DFT results

cubic barium zirconate, (110) plane strained biaxially by +2.4% / HSE06@PBE / computed smallest valence-to-conduction band gap at the same k-point 4.947 eV [lab value: unstrained BaZrO3 (cubic perovskite, Pm-3m): smallest direct gap = 5.3 eV (Γ-Γ)]
Ti2VMn2Zn3 (Amm2, #38), +3% equibiaxial strain in (001), other strain components zero / revPBE (remark: doubtful) / electronic DOS in a window of about ±0.2 eV centered on the Fermi energy 0.772 states/eV per atom / electron spin polarization in an energy window around EF 3.92 % / maximum local spin moment 2.714 μB
MgGeO3 (C2/m), -2% biaxial strain in the (001) plane / MACE-MPA-0 (machine-learned potential) / E_strained − E_unstrained 7.566 meV atom⁻¹ / avg. in-plane stress (+ = tension) -5.531 GPa
Al6PAs2Sb3 (P3m1, #156) / r2SCAN / bulk elastic modulus 65 GPa
WNb5 (P2/m) / MACE-MPA-0 (machine-learned potential) / VRH shear modulus G 26.48 GPa / E_Hill 76.08 GPa / polycrystalline Poisson's ratio ν (Hill average) 0.437 / polycrystalline P-wave velocity 4.838 km s⁻¹ / transverse elastic wave velocity in the polycrystal 1.623 km s⁻¹ / θD from elastic constants 210.3 K
LiFeS2 (C2/m, #12), (001) plane strained biaxially by -1.5% / PBEsol / longest S–neighbour distance in the first coordination sphere 2.528 Å / (001) out-of-plane strain 1.382 %
dibarium nitride (R-3m, #166) / LDA (VWN) / electronic DOS in a window of about ±0.2 eV centered on the Fermi energy 0.666 states/eV per atom / average Fermi velocity 2.743 10⁵ m/s
epsilon-Ag3Sn, (001) plane strained biaxially by +2.4% / PBEsol / a 4.883 Å / unit-cell edge length b 6.062 Å / length of lattice vector c 5.009 Å / ρ 9.907 g/cm³ / mean nearest-neighbour distance 2.894 Å / minimum first-shell distance around Sn 2.904 Å [lab value: Ag3Sn (Pmmn): a = 2.99, c = 4.81 Å (on the paper's own axes); unstrained Ag3Sn (Pmmn): density = 9.83 g/cm³ (aged filings)]
cobalt antimony sulfide (P213, #198), -1.5% uniaxial deformation along [001] / PET-OMAD-S (machine-learned potential) / E_strained − E_unstrained 2.823 meV atom⁻¹ / stress along the uniaxial loading direction (positive for tension) -3.807 GPa
ordered Zn1.5Cd1.5Sb2 (P-42m, #111), under 6 GPa / LDA / electronic DOS in a window of about ±0.2 eV centered on the Fermi energy 0.237 states/eV per atom
Cs2SnBrClI4 (I4mm, #107), (001) plane strained biaxially by +3% / PBEsol / mean atomic volume 41 Å³ per atom
Ge2InSbTe5 (Cm, #8), +4.5% equibiaxial strain in (100), other strain components zero / HSE06@PBE / computed band gap 0.5 eV
ordered W0.5Mo0.5O3 (Pmm2, #25), [010], [100] shear strain component = +3.38% / LDA (remark: doubtful: the gap is so narrow that the bands may be crossed or inverted) / computed smallest valence-to-conduction band gap at the same k-point 0.510 eV
ordered Mg0.75Zn0.25O (Pm-3m, #221), (001) plane strained biaxially by -1.6% / PBE / ε(0) 14
tetragonal scheelite BVO / PBE / computed band gap 2.2 eV
AlIn3PAs3 (Pm, #6), under 4.5 GPa / PBE / longest P–neighbour distance in the first coordination sphere 2.540 Å / relative change in volume ΔV/V0 -6.573 %
Al3NPAs (Imm2, #44) / PBEsol / conduction-band effective mass 0.16 m₀
LaLuSc2O6 (P4/mmm, #123) / PBEsol / mean atomic volume 13 Å³ per atom
MnOTe (Imm2, #44), (001) plane strained biaxially by +1% / PBEsol / mean atomic volume 19 Å³ per atom
Sn2FeNbO6 (P4/mmm, #123), under 6 GPa / PBEsol (remark: doubtful) / total magnetic moment per atom 0.2 μB per atom
Ruddlesden-Popper Sr2ZrO4 (I4/mmm), -3% biaxial strain in the (001) plane / PBEsol / mean atomic volume 15 Å³ per atom
Ni3CuSn2 (P-6m2, #187) / MACE-MPA-0 (machine-learned potential) / single-crystal elastic constant C44 15.25 GPa / polycrystalline Poisson's ratio ν (Hill average) 0.407 / polycrystalline P-wave velocity 4.239 km s⁻¹ / transverse elastic wave velocity in the polycrystal 1.680 km s⁻¹ / θD from elastic constants 233.0 K
ordered Cd0.5Zn0.5O (P4/mmm, #123) / rev-vdW-DF2 / mean atomic volume 12 Å³ per atom
Ca3Ga2O5Cl2 (I4/mmm, #139) / SevenNet-0+D3(BJ) (machine-learned potential) / single-crystal elastic constant C44 43.77 GPa / polycrystalline Poisson's ratio ν (Hill average) 0.304